Calculated properties

At the MACE-MPA-0+D3(BJ) (machine-learned potential) level, CuMn2SbSe4 in Cm shows a heat of formation of -0.3 eV atom⁻¹. At the MACE-MPA-0 (machine-learned potential) level, Cd2Sn2GeO8 in C2/m shows a heat of formation of -1.5 eV atom⁻¹. According to DFT-PBE, TaW2MoN4 in P3m1, no. 156 (remark: doubtful: it includes the strain energy of another functional's geometry) has a heat of formation of -0.2 eV atom⁻¹. According to rev-vdW-DF2, CdPb2Te3 in C2, no. 5 has a heat of formation of -0.4 eV atom⁻¹. At the MACE-MPA-0 (machine-learned potential) level, Li2GeO3 in Cmc21, no. 36 shows a heat of formation of -2.1 eV atom⁻¹. At the DFT-PBEsol level, In2GaAlP4 in P3m1, no. 156 shows a heat of formation of -0.3 eV atom⁻¹. According to DFT-PBEsol, Ta3WTiC5 in Imm2, no. 44 has a heat of formation of -0.6 eV atom⁻¹. At the r2SCAN+rVV10 level, Mo2Se3Te in Pmn21 (remark: doubtful: it includes the strain energy of another functional's geometry) shows a heat of formation of -0.6 eV atom⁻¹.